HSE06 gives the B-B pair (BC–BC) in diamond (carbon) (charge -1, spin 1/2, about D3d symmetry, nucleus: C with 4 C at 1.54 Å, 4.95 Å from the atom with the most spin, mean of 6 alike) a smallest-magnitude principal component of the carbon-13 HFC tensor of 1.18 MHz, a middle principal component of the carbon-13 HFC tensor (ordered by magnitude) of 1.27 MHz, a principal ¹³C hyperfine coupling constant of largest magnitude of 2.82 MHz and a core-polarization correction to the ¹³C Fermi-contact hyperfine coupling of -0.47 MHz.
HSE06 gives Cl on C's site next to vanadium (V, which isn't a vacancy) on Si's site in 4H-SiC (P63mc) (4H polytype, charge -1, spin 3/2, on the hexagonal site of C and the hexagonal site of Si, about Cs symmetry, nucleus: C with 4 Si at 1.87 to 1.90 Å, 3.3 Å from the atom with the most spin, mean of 2 alike) a smallest-magnitude principal component of the carbon-13 HFC tensor of 4.46 MHz, a middle principal component of the carbon-13 HFC tensor (ordered by magnitude) of 4.50 MHz, a principal ¹³C hyperfine coupling constant of largest magnitude of 7.70 MHz and a core-polarization correction to the ¹³C Fermi-contact hyperfine coupling of -0.47 MHz.